First-principles data

Within r2SCAN, a neutral germanium vacancy defect (Vac_{Ge}) (site 5 of 7) in orthorhombic Ge7C in No. 44 (32-atom cell, C-rich) is found to have a ΔEf of 2.67 eV.
Neutral hydrogen at an interstitial site (H_{i}) in monoclinic CaLa2Se4 in No. 10 (28-atom cell, from the pure elements) was studied in r²SCAN+D4, where its ΔEf equals 1.34 eV.
Neutral antisite copper on the lanthanum sublattice (Cu_{La}) (12-fold site) in orthorhombic La3PdCu3 in No. 44 (35-atom cell, from the pure elements) was studied in r2SCAN, where its ΔEf equals 3.02 eV.
Within r2SCAN, a neutral selenium vacancy defect (Vac_{Se}) (site 1 of 4) in trigonal MgCd7Se4Te4 in No. 156 (48-atom cell, from the pure elements) is found to have a ΔEf of 3.15 eV.
Within PBEsol, a neutral scandium vacancy defect (Vac_{Sc}) in cubic Sc4Sn3 in No. 220 (28-atom cell, Sn-rich) is found to have a ΔEf of 1.39 eV.
Within PET-OMat-S (machine-learned potential), a neutral H interstitial in CuInSn in R-3m (24-atom cell, from the pure elements) is found to have a ΔEf of 0.74 eV.
A neutral H interstitial in Sc4Sb3Se in Cmmm (32-atom cell, from the pure elements) was studied in PBEsol, where its ΔEf equals 0.47 eV.
Within HSE06, a neutral cadmium vacancy defect (Vac_{Cd}) (site 4 of 4) in triclinic Cd4Hg3Se2Te5 in No. 1 (28-atom cell, from the pure elements) (remark: doubtful: it includes the strain energy of another functional's geometry) is found to have a ΔEf of 3.22 eV.
Neutral antisite tellurium on the selenium sublattice (Te_{Se}) (site 4 of 4) in triclinic Pb6SSe4Te in No. 1 (36-atom cell, from the pure elements) was studied in r2SCAN, where its ΔEf equals 0.46 eV.
Within PBEsol, a neutral Nb-on-Ta antisite (next to 4 Au, 4 Nb and 6 Ta) in Ta3Nb2Au in P4/mmm (24-atom cell, from the pure elements) is found to have a ΔEf of -0.03 eV.
Within r2SCAN, a neutral Mo vacancy in Ta2Mo2C3 in P-1 (28-atom cell, from the pure elements) is found to have a ΔEf of 2.47 eV.
A neutral oxygen vacancy defect (Vac_{O}) (site 1 of 3) in monoclinic lanthanum dititanate in No. 12 (33-atom cell, from the pure elements) was studied in LDA (remark: doubtful: it includes the strain energy of another functional's geometry), where its ΔEf equals 6.40 eV.